Calculated properties

the reaction Sc(acac)3* → Sc(acac)2* + acac* on Al/Sc-terminated Al3Sc(111) precovered with 10.3 Sc per nm², 2.03 nm² cell, acac: acetylacetonate; harmonic transition-state theory on rev-vdW-DF2 (remark: this method missed its lab check on clean surfaces' barriers; the surface itself rearranges; it may split as it lands; the saddle has no imaginary mode on a rigid slab; may be too fast, as any rise to the separated fragments isn't counted); log10 k_fwd (s⁻¹) at 200 °C: 9.3; log10 k_fwd (s⁻¹) at 300 °C: 10.0; log10 k_fwd (s⁻¹) at 400 °C: 10.5
dissociation step *HCOOH → *HCO + *OH on F/Ir(211) with 12.8 F atoms per nm² already on the surface, 1.09 nm² cell; harmonic transition-state theory on optB88-vdW//rev-vdW-DF2 (remark: the same calculation in rev-vdW-DF2 missed its lab check on clean surfaces' barriers; the barrier may be too high, as the path starts above the reactants' lowest state; the layer rearranges into a higher form than its reference, and a lower one may exist); log10 k_fwd (s⁻¹) at 200 °C: -7.8; log10 k_fwd (s⁻¹) at 300 °C: -4.3; log10 k_fwd (s⁻¹) at 400 °C: -1.9; log₁₀ of the reaction probability per gas-surface collision at 300 °C, without blocking by the layer: -11.7
reaction Mo(CH2CHCH2)Cp(CO)2* + O* → MoCp(CO)2* + CH2CH(CH2)O* on Mo(321); harmonic transition-state theory on RPBE//rev-vdW-DF2 (remark: an adsorbate's ring lies on the surface, and has nearly left its metal; the path may rise further; the barrier may be far too high, as the path may not begin at the reactant's lowest pose; only an estimate, as no saddle converged); log10 of the forward reaction rate per site in s⁻¹ at unit coverages and 200 °C: -3.6; log10 of the forward reaction rate per site in s⁻¹ at unit coverages and 300 °C: -0.6; log10 of the forward reaction rate per site in s⁻¹ at unit coverages and 400 °C: 1.5
HfH(NH2)F* dissociation to HfH(NH2)* + F* on the HfN(100) surface exposing both Hf and N; harmonic transition-state theory on RPBE//rev-vdW-DF2; log10 k_fwd (s⁻¹) at 200 °C: 2.0; log10 k_fwd (s⁻¹) at 300 °C: 3.9; log10 k_fwd (s⁻¹) at 400 °C: 5.2; log10 of the reverse rate constant in s⁻¹ at 300 °C, per site at unit coverages: 4.9
the reaction RhCl(CO)2* → Rh(CO)2* + Cl* on Si-terminated MnP-type RhSi(011) (axes b < a < c) precovered with 3.8 N(CH3)2 per nm², 1.58 nm² cell; harmonic transition-state theory on rev-vdW-DF2 (remark: this method missed its lab check on clean surfaces' barriers; the saddle has no imaginary mode on a rigid slab; may be too fast, as any rise to the separated fragments isn't counted); log10 k_fwd (s⁻¹) at 200 °C: 9.8; log10 k_fwd (s⁻¹) at 300 °C: 10.3; log10 k_fwd (s⁻¹) at 400 °C: 10.8; log₁₀ of the reaction probability per gas-surface collision at 300 °C, without blocking by the layer: 0.0
reaction SiH3CH3* → CH3* + SiH3* on Si-terminated IrSi(011) (axes b < a < c) precovered with 5.1 F per nm², 1.57 nm² cell; harmonic transition-state theory on r2SCAN+rVV10//rev-vdW-DF2 (remark: the same calculation in rev-vdW-DF2 missed its lab check on clean surfaces' barriers; it may split as it lands; the barrier may be too high, as the path starts above the reactants' lowest state; the surface itself rearranges; the layer rearranges into a higher form than its reference, and a lower one may exist); log10 k_fwd (s⁻¹) at 200 °C: -21.7; log10 k_fwd (s⁻¹) at 300 °C: -15.8; log10 k_fwd (s⁻¹) at 400 °C: -11.6
SiH2I2* → SiHI2* + H* on Co-precovered, Si-terminated CoSi2(111) (5.4 Co/nm²), 1.12 nm² cell; harmonic transition-state theory on rev-vdW-DF2 (remark: this method missed its lab check on clean surfaces' barriers; an adsorbed state may be short-lived; it may split as it lands; no saddle was found on the path); log10 k_fwd (s⁻¹) at 200 °C: 13.0; log10 k_fwd (s⁻¹) at 300 °C: 13.1; log10 k_fwd (s⁻¹) at 400 °C: 13.1
reaction of adsorbed SiH4 with adsorbed Cl to form adsorbed SiH3 and HCl on the Si-terminated (210) surface of HfSi (lattice constants b < c < a); harmonic transition-state theory on optB88-vdW//rev-vdW-DF2 (remark: the same calculation in rev-vdW-DF2 missed its lab check on barriers; the path's real top is probably higher; only an estimate, as no saddle converged; a reactant or product has no intact minimum); log10 of the forward reaction rate per site in s⁻¹ at unit coverages and 200 °C: -7.6; log10 of the forward reaction rate per site in s⁻¹ at unit coverages and 300 °C: -3.9; log10 of the forward reaction rate per site in s⁻¹ at unit coverages and 400 °C: -1.3
carbon-depositing step CH2C* → CH2* + C* on mixed aluminum/ruthenium-terminated RuAl(110); harmonic transition-state theory on optB88-vdW//rev-vdW-DF2 (remark: the same calculation in rev-vdW-DF2 missed its lab check on barriers); log10 k_fwd (s⁻¹) at 200 °C: -4.1; log10 k_fwd (s⁻¹) at 300 °C: -1.2; log10 k_fwd (s⁻¹) at 400 °C: 0.9; log10 of the reverse rate constant in s⁻¹ at 300 °C, per site at unit coverages: -0.1
reaction CpH* → (Cp)* + H* on Ni-terminated δ-Ni2Si(100) (axes b < a < c) precovered with 15.3 Si per nm², 1.05 nm² cell; harmonic transition-state theory on rev-vdW-DF2 (remark: this method missed its lab check on clean surfaces' barriers); log10 k_fwd (s⁻¹) at 200 °C: 2.4; log10 k_fwd (s⁻¹) at 300 °C: 4.5; log10 k_fwd (s⁻¹) at 400 °C: 6.0; common logarithm of the reaction probability per molecule striking the surface from the gas at 300 °C: -2.6
scission of surface-bound CH2CO into surface-bound CH2 and CO on Rh(100); harmonic transition-state theory on RPBE//rev-vdW-DF2; log10 k_fwd (s⁻¹) at 200 °C: 10.3; log10 k_fwd (s⁻¹) at 300 °C: 11.0; log10 k_fwd (s⁻¹) at 400 °C: 11.5; log10 of the reverse rate constant in s⁻¹ at 300 °C, per site at unit coverages: 3.5; common logarithm of the reaction probability per molecule striking the surface from the gas at 300 °C: 0.0
reaction Ru(cymene)(chd)* → Ru(cymene)* + chd* on Ru(10-15) precovered with 5.9 NH per nm², 1.69 nm² cell, chd: 1,3-cyclohexadiene, cymene: p-cymene; harmonic transition-state theory on r2SCAN+rVV10//rev-vdW-DF2 (remark: the same calculation in rev-vdW-DF2 missed its lab check on clean surfaces' barriers; the layer rearranges into a higher form than its reference, and a lower one may exist; an adsorbate's ring lies on the surface, and has nearly left its metal; an adsorbed state may be short-lived; the search may have missed a lower arrangement of the layer; may be too fast, as any rise to the separated fragments isn't counted); log10 k_fwd (s⁻¹) at 200 °C: 9.3; log10 k_fwd (s⁻¹) at 300 °C: 10.0; log10 k_fwd (s⁻¹) at 400 °C: 10.5
surface Rh(CH2CHCH2)(CO)2 splitting into Rh(CO)2 and CH2CHCH2, all adsorbed, on Al/Rh-terminated RhAl(110) precovered with 7.9 H per nm², 1.01 nm² cell; harmonic transition-state theory on optB88-vdW//rev-vdW-DF2 (remark: the same calculation in rev-vdW-DF2 missed its lab check on clean surfaces' barriers; the surface itself rearranges; the layer rearranges into a higher form than its reference, and a lower one may exist; may be too fast, as any rise to the separated fragments isn't counted); log10 k_fwd (s⁻¹) at 200 °C: -4.4; log10 k_fwd (s⁻¹) at 300 °C: -1.3; log10 k_fwd (s⁻¹) at 400 °C: 0.9; log₁₀ of the reaction probability per gas-surface collision at 300 °C, without blocking by the layer: -1.0
the reaction Zr(MeCp)2* → Zr(cyclo[C(CH3)CHCCHCH])(MeCp)* + H* on Al-terminated D023-ZrAl3(110); harmonic transition-state theory on optB88-vdW//rev-vdW-DF2 (remark: the same calculation in rev-vdW-DF2 missed its lab check on barriers; the barrier may be too low, as DFT didn't follow the whole path); log10 k_fwd (s⁻¹) at 200 °C: 6.4; log10 k_fwd (s⁻¹) at 300 °C: 7.6; log10 k_fwd (s⁻¹) at 400 °C: 8.5
the reaction Co(CH2CHCH2)(CO)3* → Co(CH2CHCH)(CO)3* + H* on Co/Si-terminated CoSi(100) precovered with 2.6 CH2CHCH2 per nm², 1.56 nm² cell; harmonic transition-state theory on rev-vdW-DF2 (remark: this method missed its lab check on clean surfaces' barriers; may be too fast, as any rise to the separated fragments isn't counted); log10 k_fwd (s⁻¹) at 200 °C: 8.2; log10 k_fwd (s⁻¹) at 300 °C: 9.3; log10 k_fwd (s⁻¹) at 400 °C: 10.1
H-transfer step from adsorbed SiH(CH3)3 to the Pt(111) surface, SiH(CH3)3* → Si(CH3)3* + H*; harmonic transition-state theory on rev-vdW-DF2 (remark: this method missed its lab check on barriers; the path may rise further; it probably has a faster way to split; only an estimate, as no saddle converged); log10 k_fwd (s⁻¹) at 200 °C: 6.0; log10 k_fwd (s⁻¹) at 300 °C: 6.9; log10 k_fwd (s⁻¹) at 400 °C: 7.6; log10 of the reverse rate constant in s⁻¹ at 300 °C, per site at unit coverages: -5.8; common logarithm of the reaction probability per molecule striking the surface from the gas at 300 °C: -3.9
reaction Ni(acac)* → Ni* + acac* on Ni/Si-terminated NiSi(010) (axes b < a < c), acac: acetylacetonate; harmonic transition-state theory on optB88-vdW//rev-vdW-DF2 (remark: the same calculation in rev-vdW-DF2 missed its lab check on barriers; the surface itself rearranges; no saddle was found on the path); log10 k_fwd (s⁻¹) at 200 °C: 6.9; log10 k_fwd (s⁻¹) at 300 °C: 8.3; log10 k_fwd (s⁻¹) at 400 °C: 9.2; log10 of the reverse rate constant in s⁻¹ at 300 °C, per site at unit coverages: -3.3
the reaction HCl* → Cl* + H* on Al/Co-terminated CoAl(110) precovered with 7.7 Cl per nm², 0.91 nm² cell; harmonic transition-state theory on RPBE//rev-vdW-DF2 (remark: the saddle is mainly another motion than the bond's breaking; the reactant is unbound in this method, so this means little); log10 k_fwd (s⁻¹) at 200 °C: 6.0; log10 k_fwd (s⁻¹) at 300 °C: 7.0; log10 k_fwd (s⁻¹) at 400 °C: 7.8
the reaction SiH4* + Br* → SiH3* + HBr* on Si-terminated tetragonal WSi2(112) precovered with 6.4 Br per nm², 1.24 nm² cell; harmonic transition-state theory on RPBE//rev-vdW-DF2 (remark: the surface itself rearranges; the layer rearranges into a higher form than its reference, and a lower one may exist; the layer has a lower arrangement that the search missed; the barrier may be too high, as the path starts above the reactants' lowest state); log10 of the forward reaction rate per site in s⁻¹ at unit coverages and 200 °C: -16.2; log10 of the forward reaction rate per site in s⁻¹ at unit coverages and 300 °C: -11.3; log10 of the forward reaction rate per site in s⁻¹ at unit coverages and 400 °C: -7.8
Si2Cl6* → SiCl2SiCl3* + Cl* on Si-terminated NiSi2(111) with 7.8 Cl nm⁻² preadsorbed, 1.15 nm² cell; harmonic transition-state theory on RPBE//rev-vdW-DF2 (remark: the surface itself rearranges; the layer rearranges into a higher form than its reference, and a lower one may exist; the saddle is mainly another motion than the bond's breaking; may be too fast, as any rise to the separated fragments isn't counted; the reactant is unbound in this method, so this means little); log10 k_fwd (s⁻¹) at 200 °C: -34.7; log10 k_fwd (s⁻¹) at 300 °C: -26.5; log10 k_fwd (s⁻¹) at 400 °C: -20.7
the reaction Cu(dmap)2* → Cu(dmap)* + dmap* on Al-terminated θ-CuAl2(001) precovered with 21.9 Cu per nm², 1.83 nm² cell, dmap: 1-dimethylamino-2-propoxide; harmonic transition-state theory on RPBE//rev-vdW-DF2 (remark: the surface itself rearranges; a bond is so stretched that an adsorbate may be little more than its pieces; the layer has a lower arrangement that the search missed; the saddle has no imaginary mode on a rigid slab; the layer rearranges into a lower form than its reference; the layer is metastable; may be too fast, as any rise to the separated fragments isn't counted); log10 k_fwd (s⁻¹) at 200 °C: 9.7; log10 k_fwd (s⁻¹) at 300 °C: 10.1; log10 k_fwd (s⁻¹) at 400 °C: 10.4
SiF3I* → SiF3* + I* step on ZrSi2(021) with Si termination and axes c < a < b; harmonic transition-state theory on r2SCAN+rVV10//rev-vdW-DF2 (remark: the same calculation in rev-vdW-DF2 missed its lab check on barriers; the saddle is mainly another motion than the bond's breaking); log10 k_fwd (s⁻¹) at 200 °C: 11.2; log10 k_fwd (s⁻¹) at 300 °C: 11.3; log10 k_fwd (s⁻¹) at 400 °C: 11.4; log10 of the reverse rate constant in s⁻¹ at 300 °C, per site at unit coverages: -5.7; common logarithm of the reaction probability per molecule striking the surface from the gas at 300 °C: -1.8
MoCl4* + H* → MoCl3* + HCl* step on Si-terminated MoSi2(112) (tetragonal phase) at 7.3 nm⁻² H precoverage, 1.24 nm² cell; harmonic transition-state theory on optB88-vdW//rev-vdW-DF2 (remark: the same calculation in rev-vdW-DF2 missed its lab check on clean surfaces' barriers; the barrier may be too high, as the path starts above the reactants' lowest state; the surface itself rearranges; the layer rearranges into a higher form than its reference, and a lower one may exist; the barrier may be too low, as DFT didn't follow the whole path; only an estimate, as no saddle converged; may be too fast, as any rise to the separated fragments isn't counted); log10 of the forward reaction rate per site in s⁻¹ at unit coverages and 200 °C: -1.2; log10 of the forward reaction rate per site in s⁻¹ at unit coverages and 300 °C: 1.4; log10 of the forward reaction rate per site in s⁻¹ at unit coverages and 400 °C: 3.3
the reaction Al(N(CH3)2)(EtCp)* → Al(EtCp)* + N(CH3)2* on Al-terminated NiAl(100); harmonic transition-state theory on r2SCAN+rVV10//rev-vdW-DF2 (remark: the same calculation in rev-vdW-DF2 missed its lab check on barriers; an adsorbate's ring lies on the surface, and has nearly left its metal); log10 k_fwd (s⁻¹) at 200 °C: 2.0; log10 k_fwd (s⁻¹) at 300 °C: 4.0; log10 k_fwd (s⁻¹) at 400 °C: 5.4; log10 of the reverse rate constant in s⁻¹ at 300 °C, per site at unit coverages: 5.7